Compound & Method & Remark & n-SBH [eV] & p-SBH [eV] \\
\hline
hexagonal Nb2AlC(0001) on top of hexagonal Ba4Ta2O9(10-10), coincidence cell 2 & r2SCAN+rVV10 with HSE06 band edges & this method failed a lab check: a barrier's change between two metals on one substrate & 2.44 & 3.16 \\